Computed values

Calculations on a w-Al0.67Sc0.33N(0001) capacitor (Al(111) electrodes, shorted, V = 0) (10 cation planes thick, ordered alloy with zigzag chains of the rarer cation, fcc Al strained to fit the film, abrupt single-domain model, at the interface that the polarization points away from) with r2SCAN+rVV10 (remark: not checked against measurements; an electrode reconstructed) yield a number of contacts per unit area between film N and electrode Al atoms of 10.9 per nm², a minimum N(film)–Al(electrode) interatomic distance d_min of 1.92 Å, an average N(film)–Al(electrode) contact distance of 1.94 Å, a number of contacts per unit area between film Sc and electrode Al atoms of 14.5 per nm², a minimum Sc(film)–Al(electrode) interatomic distance d_min of 2.96 Å and an average Sc(film)–Al(electrode) contact distance of 3.24 Å.